Calculated properties

monoclinic (P21/c) Hf0.5Zr0.5O2 with N on 3.12% of the anion sites and compensating vacancies on 1.56% of the O sites, clamped to the polar phase's (111) plane at +2% biaxial strain, in its own lowest orientation, one quasi-random Hf16Zr16O61N2 cell by HSE06 on r²SCAN+rVV10 geometries (remark: not checked against measurements) → calculated band gap (counting any defect levels) 4.70 eV
bare amorphous InGaZnO4, band of the rock of CH3 bonded to Al (the higher in wavenumber of 2 such; one mode per cell) at the reacting site after the step AlMe2* → AlMe* + Me* (earlier: AlMe3 monomer dissociates at its bond to Me), 1.2 nm² cell by r²SCAN+rVV10 (remark: such values missed their lab check in r2SCAN+rVV10; one small patch, and a learned potential made the glass; the product may have lower forms) → harmonic wavenumber 713 cm-1
CH3CCHC(CH2)O* → CH2C(O)CHC* + CH3* on Al-terminated Ni2Al3(10-11) by rev-vdW-DF2 (remark: this method missed its lab check) → activation barrier from the adsorbed reactant 0.99 eV
bilayer of GaSe-type Ga2SSe (S-Ga-Ga-Se from the bottom) on GaSe with its upper layer shifted 5/6 of the cell's long diagonal from AbbA AccA stacking, sites lettered from the bottom, anions in capitals, strained to a common lattice, AbbA BaaB is at 1/3 by r²SCAN+rVV10 (remark: not checked against measurements) → energy relative to AbbA BaaB stacking 42.83 meV per unit cell, interlayer spacing between the facing atomic planes 3.620 Å, electrostatic potential step (vacuum above minus below) 228.6 mV
ZB GaAs, Ni_i center, lowest-energy configuration for each charge state by DFT-r2SCAN → relaxation volume (charge +1, Fermi level at the valence band top) 6.7 Å³, relaxation volume (charge +1, Fermi level at the conduction band bottom) 24.4 Å³, slope of the formation energy with tensile biaxial strain in the (001) plane (charge +1, Fermi level at the valence band top, minimum over orientations) -44 meV/%, slope of the formation energy with tensile biaxial strain in the (001) plane (charge +1, Fermi level at the valence band top, maximum over orientations) -16 meV/%, slope of the formation energy with tensile strain under uniaxial stress along [110] (charge +1, Fermi level at the valence band top, minimum over orientations) -22 meV/%, slope of the formation energy with tensile strain under uniaxial stress along [110] (charge +1, Fermi level at the valence band top, maximum over orientations) -8 meV/%
single Ir adatom at a close-packed step on vicinal Nb(110) by transition-state theory on PBEsol (remark: the same calculation in r2SCAN+rVV10 missed its lab check on barriers; the adatom is metastable, as it's lower once it enters or rearranges the surface; the prefactor is assumed, and may be tenfold off) → rate per path of descending the step by exchange (25 °C) 260000 s⁻¹, rate per path of descending the step by exchange (100 °C) 5.7e+06 s⁻¹, rate per path of descending the step by exchange (250 °C) 1.9e+08 s⁻¹, rate per path of descending the step by exchange (400 °C) 1.3e+09 s⁻¹
β-Ga2O3 (C2/m), Li_Ga–C_O pair, charge +1, spin 1/2, on the Ga site with 6 O at a mean 2.00 Å and the O site with 4 Ga at a mean 2.01 Å, about Cs symmetry, nucleus: Ga with 3 O at 1.83 to 1.84 Å and 1 C at 2.01 Å, 2.01 Å from the atom with the most spin by DD-PBE0 on HSE06 geometries (remark: this charge is never the stable one) → quadrupole coupling eQVzz/h of ⁶⁹Ga -24.3 MHz, net spin on the atom (in its Voronoi cell) 0.034 electrons
InGaZnO4 (space group R3m) doped with 1.4×10²¹ cm⁻³ P on 11.1% of the Ga sites, Ga/Zn layer-ordered crystal, periodic neutral dopants on C_s sites, pristine r2SCAN cell, no SOC by LAK on r²SCAN geometries (remark: not checked against measurements; another form is close in energy, and other methods may prefer it) → Fermi level above the conduction band edge (undoped host with as many electrons in jellium) 1.855 eV